Relaxed structures from a DFT study of these cases:
- an O vacancy with 2 N in place of 2 O beside it near the interface of amorphous SiO2 on amorphous InGaZnO4
- an O vacancy near the interface of amorphous SiO2 on amorphous InGaZnO4

They can include metastable forms and reference structures, such as a clean host or a free molecule. Learned potentials proposed many of the starting structures, and made any amorphous part.

A periodic cell (Ga20In20N2O147Si35Zn20, charge +2), relaxed in r2SCAN:
244
Lattice="11 0 0 0 11 0 0 0 26.3236" pbc="T T T"
O 6.88 4.527 -0.002
Si 9.324 10.087 0.097
O 4.744 10.269 0.117
O 7.632 9.966 0.191
O 6.719 1.882 0.421
O 9.771 0.554 0.458
O 1.584 7.463 0.529
Zn 8.828 2.14 0.627
O 4.645 3.746 0.591
Zn 0.47 5.79 0.578
Ga 6.284 0.146 0.748
O 2.173 2.488 0.758
O 2.078 10.394 0.833
In 5.431 5.793 0.932
O 9.567 6.016 1.022
O 6.666 7.469 1.17
O 10.032 9.042 1.151
In 8.66 7.591 1.894
Ga 0.959 8.763 1.87
Zn 3.024 3.883 1.979
In 1.891 1.006 2.217
O 9.064 3.226 2.201
O 1.09 4.737 2.189
O 6.066 10.806 2.522
O 4.324 5.427 2.685
Zn 4.627 9.408 2.693
O 2.755 8.485 2.841
Ga 10.714 3.627 2.855
O 0.003 7.516 3.075
O 6.031 2.868 3.192
O 0.755 10.274 3.163
O 3.514 10.968 3.341
O 0.479 2.046 3.378
Zn 7.882 2.495 3.498
O 3.169 2.582 3.487
Zn 3.703 7.013 3.739
O 8.193 8.587 3.67
Ga 5.573 4.539 3.79
O 7.031 5.669 3.911
Zn 0.841 5.937 3.856
Zn 7.412 10.316 3.889
In 5.037 1.242 4.021
Ga 2.268 9.855 4.161
O 8.574 0.845 4.277
O 5.177 8.247 4.278
O 10.389 4.561 4.482
In 10.666 0.636 4.697
In 9.992 8.205 4.772
O 2.434 6.173 4.931
Zn 6.865 7.451 4.867
Ga 2.58 2.258 5.205
In 8.432 4.98 5.345
O 6.165 10.922 5.31
O 1.772 0.617 5.467
O 4.793 4.625 5.455
O 7.322 3.191 5.606
O 2.742 9.056 5.714
O 8.588 7.008 5.838
O 10.668 9.843 5.76
O 4.284 1.938 5.961
Zn 5.013 9.346 5.989
O 0.204 7.014 6.093
Zn 10.881 3.689 6.275
Ga 3.196 5.051 6.294
In 7.921 1.266 6.382
O 10.116 1.896 6.359
O 1.887 3.603 6.354
Ga 1.913 7.573 6.472
Ga 5.665 3.557 6.741
O 6.253 8.004 6.957
O 9.482 4.796 7.237
In 2.059 10.537 7.297
O 3.087 6.488 7.42
O 8.279 10.528 7.443
Ga 10.055 6.63 7.525
Zn 10.142 9.802 7.618
O 4.29 10.209 7.612
Ga 4.568 1.027 7.684
O 6.187 1.907 7.666
O 6.607 4.957 7.679
O 4.028 3.983 7.901
Ga 7.579 8.885 7.885
O 1.531 8.665 8.105
O 2.798 1.337 8.303
Zn 5.67 6.661 8.349
O 9.264 8.136 8.292
Zn 10.375 1.703 8.353
Ga 2.382 3.139 8.402
O 0.335 0.032 8.525
O 8.506 2.263 8.578
Ga 7.998 4.085 8.573
O 0.448 6.167 8.765
O 0.557 3.267 8.869
In 2.312 7.094 9.359
Ga 6.877 1.561 9.521
O 4.388 7.706 9.48
O 6.947 9.21 9.604
O 5.121 0.77 9.717
Ga 10.799 4.751 9.7
Zn 4.8 4.235 9.82
O 8.97 5.102 9.77
In 4.854 9.67 9.805
O 6.6 3.398 9.993
Zn 0.916 9.821 10.044
O 3.102 3.194 10.232
O 6.274 6.189 10.432
O 3.397 5.669 10.577
O 2.834 10.229 10.621
In 3.116 1.24 10.739
In 8.518 9.61 10.904
O 7.675 0.76 11.058
Ga 7.999 6.08 11.056
O 1.425 8.175 11.052
O 10.383 10.61 11.075
Ga 4.745 6.812 11.331
O 9.574 2.697 11.534
Zn 2.231 4.37 11.532
O 0.37 5.113 11.45
O 9.068 7.536 11.477
Ga 10.639 1.263 11.814
In 7.469 3.02 11.938
O 1.296 2.026 12.039
O 4.813 8.672 11.96
O 5.546 2.387 12.368
In 0.23 7.165 12.369
O 8.102 4.907 12.46
Zn 10.037 4.277 12.6
In 2.766 9.167 12.702
O 3.476 0.802 12.79
O 7.611 9.49 12.833
Zn 7.571 0.409 13.057
O 4.519 6.145 13.062
Si 4.902 1.301 13.353
O 10.319 8.916 13.424
O 2.514 4.371 13.459
O 2.112 7.082 13.469
Zn 8.659 7.883 13.511
Ga 5.849 9.007 13.525
O 5.8 10.99 13.633
O 10.181 0.799 13.762
O 10.055 6.237 13.821
O 1.416 10.375 13.774
In 2.272 2.262 13.935
Si 3.16 5.864 13.883
N 7.841 2.101 14.125
Si 10.889 10.207 14.183
O 6.924 7.524 14.334
N 9.974 3.639 14.474
O 4.16 9.098 14.509
Si 9.444 2.045 14.733
O 4.495 2.094 14.718
Si 9.848 5.277 15.106
In 6.238 3.086 15.231
O 6.097 5.051 15.159
O 3.374 5.788 15.511
Si 6.954 6.347 15.5
O 10.332 10.105 15.711
O 1.745 1.931 15.828
O 8.478 5.793 15.781
O 0.072 5.379 16.126
Si 4.039 9.638 16.051
O 9.631 1.545 16.254
O 5.352 10.552 16.292
O 2.719 10.505 16.371
O 7.845 10.755 16.615
Si 9.445 10.985 16.739
O 6.487 7.108 16.849
O 4.461 3.77 16.928
Si 2.304 0.963 16.983
Si 3.558 5.153 16.98
O 4.166 8.429 17.096
O 6.171 1.849 17.201
Si 6.434 0.179 17.268
O 2.115 4.781 17.624
Si 0.581 5.313 17.651
O 3.612 1.474 17.834
Si 5.231 7.441 17.806
Si 4.795 2.53 17.917
O 4.379 6.082 18.023
O 1.167 0.856 18.112
O 0.526 6.823 18.238
O 9.881 10.67 18.243
O 10.605 4.356 18.51
O 6.283 10.74 18.803
Si 10.912 0.612 19.078
O 5.852 8.132 19.145
O 10.046 1.943 19.374
O 5.23 3.007 19.378
O 2.535 7.941 19.57
Si 1.069 7.259 19.692
Si 10.347 3.454 19.831
Si 5.795 9.602 19.868
O 4.239 9.824 20.251
O 0.097 8.323 20.426
O 0.399 10.934 20.438
O 3.114 4.042 20.47
O 1.199 5.924 20.585
O 0.679 3.383 20.731
Si 4.68 3.787 20.691
O 9.124 4.041 20.733
Si 3.283 8.658 20.822
O 5.359 5.245 20.866
Si 1.733 4.514 21.14
O 6.627 9.741 21.232
Si 0.599 9.599 21.312
O 4.079 7.518 21.654
O 2.148 9.361 21.726
O 4.943 2.904 22.008
Si 5.051 6.299 22.063
Si 8.813 3.905 22.32
O 6.486 6.897 22.442
O 7.517 2.979 22.55
O 1.891 4.676 22.728
O 10.8 9.756 22.68
Si 6.716 10.308 22.772
O 6.046 0.774 22.911
O 8.899 7.981 22.861
Si 6.088 2.371 23.019
O 10.152 3.359 23.039
O 8.305 10.545 23.033
O 8.537 5.349 23.06
O 4.375 5.468 23.305
Si 7.857 6.827 23.252
Si 9.412 9.435 23.393
O 6.077 9.301 23.838
Si 2.924 5.01 23.911
O 5.749 2.857 24.53
Si 10.573 3.398 24.609
O 2.395 6.312 24.731
O 2.974 3.654 24.809
O 0.739 2.311 24.861
O 7.585 6.889 24.86
O 9.682 9.446 24.977
O 2.848 9.059 25.09
O 2.994 0.888 25.166
O 10.912 4.896 25.19
O 9.135 3.144 25.36
Si 2.25 2.334 25.46
In 8.719 5.24 25.665
Si 2.779 7.544 25.713
In 6.201 8.433 25.654
Si 3.15 10.438 25.926
Si 5.939 3.195 26.102
O 4.335 7.258 26.187

A periodic cell (Ga20In20N2O147Si35Zn20, charge +3, net moment 1 μB), relaxed in r2SCAN:
244
Lattice="11 0 0 0 11 0 0 0 26.3236" pbc="T T T"
Si 9.297 10.081 0.114
O 7.608 9.96 0.186
O 4.695 10.239 0.172
O 6.715 1.879 0.389
O 9.737 0.543 0.533
Zn 0.47 5.768 0.542
O 1.555 7.446 0.5
Zn 8.815 2.147 0.61
O 4.654 3.744 0.575
Ga 6.256 0.149 0.713
O 2.174 2.488 0.742
O 2.019 10.377 0.823
In 5.41 5.778 0.902
O 9.559 5.981 0.991
O 6.641 7.45 1.15
O 9.997 9.027 1.166
Ga 0.918 8.743 1.834
In 8.63 7.543 1.865
Zn 3.015 3.872 1.962
In 1.868 1.003 2.186
O 9.042 3.263 2.169
O 1.081 4.745 2.179
O 6.035 10.831 2.494
Zn 4.592 9.409 2.599
O 4.29 5.43 2.667
Ga 10.697 3.651 2.837
O 2.709 8.463 2.8
O 10.969 7.505 3.065
O 5.972 2.883 3.158
O 0.698 10.238 3.18
O 0.438 2.045 3.31
O 3.48 10.949 3.32
O 3.119 2.553 3.464
Zn 7.826 2.569 3.451
O 8.145 8.562 3.622
Zn 3.67 7.014 3.716
Ga 5.541 4.554 3.77
Zn 0.834 5.948 3.83
Zn 7.432 10.318 3.774
O 6.997 5.68 3.906
In 5.005 1.238 3.985
Ga 2.249 9.816 4.111
O 8.527 0.897 4.155
O 5.116 8.284 4.23
O 10.37 4.584 4.471
In 10.623 0.63 4.605
In 9.96 8.234 4.735
Zn 6.835 7.471 4.819
O 2.408 6.174 4.947
Ga 2.513 2.207 5.177
O 6.235 10.929 5.243
In 8.402 4.998 5.346
O 1.666 0.579 5.447
O 4.752 4.573 5.436
O 7.326 3.198 5.537
O 2.605 9.052 5.701
O 10.068 9.986 5.747
O 8.61 7.005 5.843
O 4.196 1.843 5.92
Zn 5.043 9.382 5.905
O 0.197 7.147 6.107
In 7.92 1.223 6.252
O 10.094 1.911 6.263
O 1.853 3.576 6.313
Zn 10.854 3.721 6.253
Ga 3.148 4.985 6.26
Ga 1.933 7.538 6.492
Ga 5.665 3.539 6.709
O 6.206 8.02 6.893
O 9.459 4.827 7.272
In 2.044 10.52 7.276
O 3.149 6.444 7.413
Ga 9.966 6.715 7.448
O 6.168 1.858 7.489
O 4.249 10.166 7.511
O 6.566 4.968 7.621
Ga 4.538 0.986 7.664
Zn 9.911 9.949 7.653
O 7.914 10.705 7.806
O 4.024 3.947 7.906
Zn 5.338 6.605 8.027
Ga 7.44 8.855 7.971
O 1.6 8.655 8.186
O 2.773 1.298 8.325
Zn 10.446 1.739 8.25
O 9.183 8.224 8.269
O 0.292 0.015 8.435
O 8.594 2.268 8.417
Ga 2.424 3.11 8.467
Ga 7.952 4.045 8.524
O 0.343 6.228 8.734
O 0.591 3.29 8.845
Ga 7.027 1.214 9.134
In 2.256 7.023 9.407
O 4.386 7.58 9.472
O 5.147 0.644 9.581
Ga 10.746 4.771 9.627
O 6.852 8.941 9.72
O 6.657 3.153 9.761
In 4.789 9.569 9.752
Zn 4.934 4.111 9.854
O 8.897 4.873 9.91
Zn 0.891 9.664 9.952
O 3.183 3.128 10.287
O 6.113 5.782 10.595
O 2.818 10.123 10.622
O 7.742 0.614 10.747
O 3.234 5.677 10.689
In 3.115 1.138 10.76
In 8.437 9.566 10.919
O 10.383 10.393 10.957
O 1.329 8.073 11.104
Ga 7.856 5.825 11.183
Ga 4.685 6.699 11.315
O 0.319 4.987 11.387
In 7.657 2.585 11.526
Zn 2.16 4.26 11.526
O 8.905 7.271 11.664
O 9.666 2.41 11.946
Ga 10.713 0.893 12.018
O 4.752 8.501 12.001
O 1.347 1.744 12.089
O 5.729 2.483 12.298
In 0.191 6.93 12.415
O 7.793 4.505 12.526
Zn 9.97 4.104 12.628
In 2.712 9.021 12.685
O 3.697 0.798 12.775
O 7.611 9.51 12.85
O 4.569 5.67 13.097
Si 5.083 1.412 13.364
O 2.209 6.922 13.396
O 2.366 4.242 13.477
Zn 8.507 7.9 13.542
Ga 5.775 9.159 13.495
O 9.941 0.132 13.572
O 5.982 0.119 13.71
Zn 7.955 0.265 13.688
O 10.377 8.422 13.724
O 1.348 10.165 13.737
In 5.948 4.119 13.778
O 10.225 5.559 13.791
Si 3.112 5.659 13.905
In 2.392 2.133 13.955
Si 10.845 9.898 14.223
N 7.715 2.156 14.347
O 6.626 7.635 14.28
O 4.607 2.475 14.502
O 4.114 9.208 14.477
Si 9.751 5.591 15.335
O 6.625 5.143 15.38
O 3.437 5.692 15.492
O 8.664 6.792 15.516
Si 6.993 6.688 15.56
Si 8.678 2.522 15.664
N 9.003 4.12 15.811
O 10.415 10.029 15.8
O 1.847 2.001 15.862
Si 4.036 9.682 16.047
O 0.069 5.676 16.215
O 5.4 10.517 16.301
O 9.619 1.52 16.437
O 2.743 10.582 16.362
O 7.907 10.67 16.602
Si 9.509 10.894 16.804
O 4.508 3.795 16.929
O 6.481 7.327 16.929
Si 2.4 1.037 17.028
Si 3.59 5.115 17.006
O 4.092 8.453 17.08
O 6.34 1.787 17.25
Si 6.489 0.145 17.283
O 2.112 4.83 17.614
Si 0.621 5.448 17.716
O 3.763 1.495 17.807
Si 4.976 2.557 17.837
Si 5.157 7.512 17.854
O 4.38 6.112 18.009
O 1.259 0.93 18.159
O 0.621 6.937 18.34
O 9.976 10.664 18.309
O 10.619 4.466 18.521
O 6.37 10.654 18.808
Si 10.991 0.668 19.107
O 5.73 8.134 19.238
O 10.101 2.002 19.343
O 5.348 3.075 19.325
O 2.62 8.051 19.676
Si 10.374 3.515 19.816
Si 1.167 7.345 19.795
Si 5.827 9.616 19.929
O 3.151 4.022 20.385
O 4.309 9.933 20.396
O 0.467 0.016 20.486
O 0.177 8.386 20.536
Si 4.729 3.822 20.618
O 1.315 5.98 20.636
O 0.703 3.446 20.713
O 9.143 4.078 20.724
O 5.327 5.314 20.856
Si 3.346 8.761 20.948
Si 1.811 4.527 21.11
O 6.714 9.721 21.263
Si 0.656 9.694 21.385
O 4.111 7.593 21.777
O 2.197 9.466 21.835
O 4.978 2.951 21.954
Si 5.076 6.337 22.087
Si 8.837 3.926 22.307
O 6.535 6.909 22.433
O 7.537 3.015 22.552
O 1.988 4.625 22.701
O 10.813 9.862 22.726
Si 6.727 10.331 22.787
O 6.056 0.799 22.859
O 8.943 8.02 22.871
Si 6.098 2.396 22.974
O 10.17 3.353 23.019
O 8.589 5.371 23.077
O 8.302 10.576 23.113
Si 7.903 6.856 23.242
O 4.437 5.489 23.345
Si 9.434 9.478 23.419
Si 2.978 4.996 23.902
O 6.042 9.351 23.856
O 5.741 2.854 24.496
Si 10.593 3.377 24.583
O 2.394 6.285 24.716
O 0.758 2.294 24.842
O 3.002 3.643 24.811
O 7.616 6.917 24.852
O 9.706 9.463 25.006
O 2.824 9.046 25.083
O 2.999 0.87 25.175
O 10.917 4.878 25.167
O 9.159 3.119 25.346
Si 2.267 2.327 25.444
In 8.72 5.226 25.607
In 6.191 8.413 25.629
Si 2.761 7.526 25.691
Si 3.115 10.417 25.927
Si 5.938 3.195 26.061
O 4.315 7.254 26.18
O 6.883 4.524 26.281

A periodic cell (Ga20In20N2O147Si35Zn20, charge +3, net moment 1 μB), relaxed in r2SCAN:
244
Lattice="11 0 0 0 11 0 0 0 26.3236" pbc="T T T"
Si 9.303 10.09 0.097
O 7.613 9.967 0.184
O 4.679 10.26 0.216
O 6.71 1.89 0.396
O 9.738 0.557 0.498
Zn 0.473 5.787 0.536
O 1.571 7.46 0.516
Zn 8.811 2.157 0.621
O 4.641 3.755 0.574
Ga 6.268 0.158 0.718
O 2.164 2.505 0.736
O 1.997 10.387 0.822
In 5.424 5.79 0.897
O 9.565 5.999 1.003
O 6.663 7.46 1.163
O 10.015 9.048 1.153
Ga 0.935 8.775 1.834
In 8.658 7.571 1.89
Zn 3.026 3.89 1.958
In 1.863 1.026 2.18
O 9.052 3.245 2.199
O 1.096 4.761 2.171
O 6.067 10.854 2.504
Zn 4.601 9.452 2.561
O 4.327 5.452 2.67
Ga 10.713 3.666 2.833
O 2.753 8.501 2.796
O 10.992 7.541 3.068
O 6.014 2.906 3.179
O 0.725 10.258 3.202
O 0.444 2.056 3.316
O 3.493 10.995 3.277
O 3.138 2.596 3.479
Zn 7.863 2.561 3.51
O 8.2 8.615 3.641
Zn 3.709 7.044 3.694
Ga 5.592 4.589 3.767
Zn 0.858 5.977 3.826
Zn 7.404 10.333 3.845
O 7.048 5.722 3.894
In 5.01 1.272 3.976
Ga 2.292 9.859 4.112
O 5.17 8.305 4.229
O 8.527 0.887 4.286
O 10.408 4.612 4.46
In 10.67 0.657 4.649
Zn 6.882 7.505 4.828
In 10.007 8.279 4.759
O 2.449 6.212 4.923
Ga 2.556 2.261 5.2
O 6.136 10.895 5.245
In 8.464 5.046 5.332
O 4.822 4.651 5.441
O 1.748 0.61 5.46
O 7.381 3.255 5.55
O 2.75 9.086 5.68
O 8.624 7.053 5.841
O 10.305 9.985 5.819
O 4.256 1.922 5.926
Zn 4.977 9.369 5.918
O 0.237 7.121 6.087
Ga 3.2 5.043 6.244
O 10.221 1.955 6.297
O 1.903 3.637 6.328
Zn 10.909 3.784 6.258
In 8.055 1.351 6.369
Ga 1.97 7.593 6.463
Ga 5.715 3.59 6.71
O 6.214 8.074 6.926
O 9.502 4.864 7.258
In 2.053 10.578 7.304
O 3.204 6.502 7.393
O 6.225 1.919 7.52
Ga 10.01 6.743 7.466
O 4.287 10.222 7.534
Ga 4.593 1.046 7.647
O 6.587 4.978 7.706
Zn 9.967 9.982 7.714
O 7.982 10.735 7.793
O 4.085 4.015 7.895
Zn 5.309 6.639 8.004
Ga 7.478 8.901 8.011
O 1.609 8.688 8.079
O 2.825 1.383 8.331
Zn 10.538 1.828 8.315
O 9.214 8.25 8.251
O 8.646 2.303 8.393
O 0.334 0.066 8.542
Ga 2.492 3.212 8.492
Ga 8.007 4.076 8.575
O 0.362 6.276 8.761
O 0.667 3.38 8.927
Ga 7.082 1.289 9.199
In 2.228 7.149 9.385
O 4.393 7.617 9.489
O 5.191 0.707 9.578
Ga 10.758 4.844 9.702
In 4.848 9.611 9.742
Zn 5.094 4.095 9.814
O 6.89 9.015 9.761
O 6.794 3.147 9.878
O 8.903 5.063 9.868
Zn 0.903 9.879 10.093
O 3.324 3.258 10.287
O 2.904 10.209 10.6
In 3.257 1.238 10.699
O 6.036 5.737 10.679
O 7.751 0.605 10.785
O 3.035 5.836 10.771
O 1.367 8.249 11.099
In 8.41 9.63 11.128
Ga 7.822 5.894 11.179
O 10.399 10.581 11.175
Ga 4.591 6.709 11.293
O 9.793 2.681 11.491
Zn 2.123 4.271 11.537
O 0.281 5.144 11.47
O 8.782 7.436 11.595
In 7.74 2.493 11.729
Ga 10.818 1.229 11.826
O 1.47 2.02 11.967
O 4.807 8.474 12.046
O 5.755 2.471 12.381
In 0.256 7.132 12.399
O 7.81 4.572 12.543
Zn 9.954 4.266 12.629
O 3.645 0.818 12.726
In 2.816 9.123 12.677
O 4.454 5.779 13.115
O 7.594 9.492 13.137
Si 5.003 1.399 13.395
O 10.335 8.878 13.442
O 2.279 4.342 13.515
O 2.148 7.053 13.483
In 5.79 4.218 13.635
Zn 8.643 7.806 13.593
Ga 5.822 8.897 13.607
O 5.78 0.068 13.797
O 10.516 0.839 13.814
O 9.99 6.161 13.775
O 1.525 10.268 13.793
N 8.213 1.81 13.921
In 2.373 2.221 13.946
Si 3.015 5.753 13.967
Si 10.994 10.15 14.189
Zn 7.585 0.037 14.315
O 6.881 7.388 14.389
O 4.492 2.502 14.476
N 10.037 3.66 14.555
O 4.188 9.004 14.561
Si 9.697 2.008 14.773
Si 9.885 5.32 15.164
O 6.241 4.958 15.414
O 3.337 5.717 15.555
Si 7.004 6.325 15.662
O 10.364 10.072 15.697
O 1.767 1.814 15.805
O 8.581 5.91 15.88
O 0.161 5.453 16.102
Si 4.073 9.548 16.111
O 9.746 1.521 16.295
O 5.419 10.418 16.337
O 2.757 10.428 16.388
O 7.88 10.767 16.452
Si 9.502 10.962 16.74
O 4.349 3.688 16.941
Si 2.343 0.893 17
Si 3.546 5.07 17.04
O 6.538 7.128 16.971
O 4.176 8.349 17.164
Si 6.468 0.127 17.305
O 6.202 1.719 17.316
O 2.085 4.806 17.7
Si 0.578 5.374 17.67
O 3.648 1.398 17.828
Si 4.848 2.479 17.865
Si 5.235 7.369 17.9
O 1.167 0.765 18.096
O 4.405 5.998 18.054
O 0.518 6.888 18.244
O 9.841 10.661 18.26
O 10.547 4.427 18.474
O 6.496 10.517 18.786
Si 10.904 0.621 19.073
O 10.065 1.979 19.297
O 5.219 3.01 19.347
O 5.821 8.009 19.274
O 2.549 7.985 19.57
Si 1.081 7.308 19.698
Si 10.325 3.491 19.783
Si 5.86 9.519 19.905
O 4.305 9.84 20.238
O 0.115 8.37 20.439
O 3.105 4.061 20.456
O 0.348 10.986 20.466
Si 4.677 3.797 20.643
O 1.207 5.966 20.578
O 0.656 3.433 20.683
O 9.1 4.04 20.706
Si 3.306 8.707 20.816
O 5.345 5.264 20.851
Si 1.728 4.541 21.113
Si 0.61 9.648 21.323
O 6.662 9.69 21.282
O 4.064 7.551 21.672
O 2.174 9.448 21.699
O 4.933 2.925 21.977
Si 5.037 6.316 22.044
Si 8.802 3.91 22.293
O 6.473 6.912 22.447
O 7.507 2.996 22.548
O 1.87 4.68 22.71
O 10.818 9.769 22.701
Si 6.719 10.321 22.792
O 6.044 0.786 22.875
O 8.897 8 22.86
Si 6.071 2.384 22.983
O 10.137 3.355 23.018
O 8.542 5.36 23.042
O 8.306 10.562 23.073
Si 7.857 6.836 23.229
O 4.362 5.483 23.292
Si 9.421 9.45 23.396
Si 2.915 5.009 23.883
O 6.048 9.356 23.882
O 5.724 2.853 24.505
Si 10.57 3.388 24.579
O 2.382 6.298 24.732
O 0.735 2.302 24.841
O 2.969 3.65 24.783
O 7.594 6.894 24.845
O 9.688 9.456 24.986
O 2.833 9.057 25.092
O 2.985 0.879 25.18
O 10.901 4.89 25.163
Si 2.246 2.337 25.437
O 9.142 3.135 25.355
In 8.717 5.24 25.625
In 6.214 8.41 25.641
Si 2.77 7.537 25.7
Si 3.108 10.43 25.938
Si 5.928 3.199 26.067
O 4.328 7.263 26.178
O 6.878 4.526 26.288

A periodic cell (Ga20In20N2O147Si35Zn20, charge +3, net moment 1 μB), relaxed in r2SCAN:
244
Lattice="11 0 0 0 11 0 0 0 26.3236" pbc="T T T"
O 6.896 4.508 0.011
Si 9.329 10.073 0.111
O 7.636 9.951 0.195
O 4.719 10.234 0.168
O 6.725 1.863 0.424
O 9.78 0.531 0.517
O 1.591 7.437 0.531
Zn 8.833 2.119 0.602
O 4.656 3.729 0.594
Zn 0.48 5.767 0.564
Ga 6.279 0.127 0.734
O 2.171 2.463 0.755
O 2.046 10.358 0.827
In 5.432 5.775 0.92
O 9.577 5.982 1.031
O 6.663 7.453 1.17
O 10.026 9.014 1.16
Ga 0.953 8.752 1.847
In 8.651 7.559 1.877
Zn 3.027 3.859 1.959
In 1.86 0.983 2.199
O 9.074 3.212 2.18
O 1.092 4.715 2.188
O 6.047 10.804 2.514
Zn 4.59 9.414 2.611
O 4.314 5.42 2.674
Ga 10.716 3.608 2.85
O 2.767 8.477 2.827
O 0.012 7.504 3.075
O 6.033 2.863 3.199
O 0.737 10.251 3.164
O 3.491 10.962 3.328
O 0.483 2.035 3.398
Zn 7.875 2.457 3.435
O 3.169 2.576 3.479
Zn 3.695 7.002 3.72
O 8.175 8.574 3.66
Ga 5.554 4.533 3.778
Zn 0.839 5.914 3.831
O 7.004 5.685 3.903
Zn 7.388 10.303 3.858
In 5.013 1.236 4.005
O 8.56 0.83 4.25
Ga 2.257 9.842 4.15
O 5.186 8.233 4.269
O 10.38 4.538 4.484
In 10.645 0.624 4.702
In 9.994 8.207 4.748
O 2.418 6.175 4.925
Zn 6.856 7.462 4.866
Ga 2.548 2.237 5.179
In 8.429 4.963 5.3
O 6.155 10.916 5.3
O 4.784 4.624 5.443
O 1.744 0.597 5.467
O 7.307 3.203 5.628
O 2.743 9.034 5.696
O 8.54 7.006 5.771
O 10.651 9.83 5.768
O 4.248 1.914 5.944
Zn 4.975 9.36 5.979
O 0.164 6.997 6.089
In 7.867 1.237 6.332
O 1.85 3.589 6.33
Zn 10.837 3.659 6.295
Ga 3.182 5.034 6.276
O 10.055 1.874 6.371
Ga 1.895 7.55 6.449
Ga 5.654 3.561 6.734
O 6.268 8.02 6.918
O 9.438 4.83 7.229
In 2.022 10.511 7.291
O 3.044 6.457 7.414
O 8.287 10.551 7.457
O 6.165 1.887 7.636
Ga 10.085 6.626 7.567
Zn 10.139 9.775 7.628
O 4.256 10.205 7.607
Ga 4.522 1.028 7.669
O 6.574 4.973 7.692
O 3.99 3.944 7.848
Ga 7.564 8.92 7.886
O 1.501 8.635 8.075
O 2.735 1.326 8.279
Ga 2.301 3.133 8.328
O 9.227 8.112 8.268
Zn 10.298 1.653 8.364
Zn 5.716 6.682 8.385
Ga 8.007 4.127 8.52
O 0.308 0.003 8.568
O 8.464 2.308 8.658
O 0.468 3.26 8.799
O 0.445 6.154 8.796
In 2.335 7.098 9.348
O 4.405 7.73 9.45
Ga 6.797 1.569 9.488
O 6.927 9.271 9.596
O 5.04 0.8 9.692
Zn 4.678 4.237 9.746
Ga 10.798 4.731 9.722
O 8.957 5.044 9.822
In 4.822 9.699 9.841
O 6.434 3.398 9.975
Zn 0.883 9.813 10.104
O 2.963 3.228 10.156
O 6.358 6.287 10.434
In 2.952 1.256 10.646
O 3.454 5.676 10.564
O 2.813 10.228 10.699
In 8.454 9.679 10.932
O 1.434 8.148 11.039
O 7.572 0.848 11.081
Ga 8.054 6.13 11.099
O 10.333 10.609 11.12
Ga 4.803 6.806 11.332
Zn 2.247 4.405 11.534
O 0.374 5.101 11.46
O 9.105 7.592 11.514
In 7.493 3.11 11.746
O 9.527 2.644 11.815
Ga 10.623 1.219 11.916
O 1.256 1.994 12.031
O 4.843 8.658 11.953
In 0.232 7.162 12.365
O 8.131 4.92 12.482
O 3.601 1.253 12.608
Zn 10.057 4.304 12.672
In 2.8 9.065 12.727
O 7.656 9.57 12.883
O 5.896 2.639 12.951
Zn 7.567 0.504 13.109
O 4.546 6.136 13.055
Si 4.951 1.396 13.437
O 5.721 0.002 13.468
O 2.537 4.371 13.454
O 2.134 7.063 13.467
O 10.425 8.913 13.505
Ga 5.878 9.051 13.521
Zn 8.714 7.99 13.559
O 10.109 6.195 13.827
O 1.535 10.377 13.781
O 10.344 0.8 13.897
In 2.277 2.276 13.931
Si 3.197 5.854 13.887
O 6.981 7.563 14.327
Si 0.024 10.193 14.272
N 7.935 1.884 14.497
O 4.209 9.078 14.517
N 10.011 3.64 14.597
O 4.451 1.978 14.87
Si 9.615 1.99 14.906
In 6.191 3.124 15.201
O 6.192 5.089 15.152
Si 9.893 5.334 15.171
O 3.422 5.774 15.508
Si 7.005 6.401 15.51
O 1.707 1.926 15.815
O 8.543 5.89 15.829
O 10.461 10.069 15.799
Si 4.119 9.66 16.05
O 0.147 5.38 16.147
O 5.485 10.519 16.243
O 2.814 10.556 16.341
O 9.818 1.501 16.415
O 7.956 10.768 16.675
O 6.512 7.165 16.843
Si 9.561 10.927 16.845
O 4.557 3.794 16.928
Si 2.342 0.988 16.97
Si 3.62 5.157 16.986
O 4.202 8.478 17.13
O 6.217 1.831 17.219
Si 6.508 0.174 17.277
O 2.183 4.765 17.631
Si 0.65 5.298 17.682
O 3.629 1.531 17.823
Si 5.265 7.471 17.82
Si 4.856 2.534 17.919
O 4.42 6.106 18.021
O 1.22 0.822 18.108
O 0.581 6.807 18.265
O 9.973 10.59 18.346
O 10.668 4.323 18.51
O 6.303 10.72 18.802
Si 0.005 0.586 19.128
O 5.889 8.124 19.172
O 10.117 1.909 19.398
O 5.271 3.01 19.386
O 2.579 7.928 19.603
Si 1.106 7.26 19.723
Si 10.4 3.428 19.838
Si 5.829 9.597 19.888
O 4.277 9.811 20.291
O 0.142 8.339 20.445
O 3.157 4.078 20.465
O 0.534 10.948 20.489
O 1.212 5.924 20.618
O 0.731 3.372 20.74
Si 4.716 3.786 20.697
O 9.165 4.021 20.721
O 5.422 5.229 20.895
Si 3.328 8.638 20.86
Si 1.772 4.514 21.149
O 6.672 9.741 21.245
Si 0.663 9.595 21.351
O 4.121 7.491 21.681
O 2.197 9.316 21.787
O 4.95 2.89 22.011
Si 5.097 6.279 22.089
Si 8.839 3.895 22.306
O 7.531 2.988 22.54
O 6.522 6.898 22.474
O 1.931 4.65 22.739
O 10.834 9.767 22.699
Si 6.744 10.308 22.783
O 6.075 0.772 22.918
O 8.941 7.979 22.878
Si 6.108 2.369 23.014
O 10.171 3.335 23.029
O 8.58 5.341 23.054
O 8.331 10.541 23.06
O 4.416 5.448 23.333
Si 7.905 6.817 23.258
Si 9.446 9.437 23.405
Si 2.962 4.98 23.921
O 6.086 9.313 23.854
O 5.771 2.852 24.53
Si 10.587 3.37 24.596
O 2.413 6.271 24.75
O 2.997 3.619 24.816
O 0.75 2.282 24.856
O 7.631 6.876 24.87
O 9.712 9.453 24.993
O 2.848 9.03 25.09
O 3 0.855 25.177
O 10.919 4.865 25.191
O 9.145 3.114 25.343
Si 2.259 2.306 25.454
In 6.222 8.402 25.639
In 8.735 5.21 25.661
Si 2.787 7.516 25.713
Si 3.136 10.405 25.931
Si 5.951 3.18 26.1
O 4.346 7.246 26.189
